DFT results

* Nb3VSe10 (P1): LDA (remark: doubtful: it includes the strain energy of another functional's geometry) ΔE_mix vs. C2/c Nb2Se5 and C2/c V2Se5 3.787 meV per atom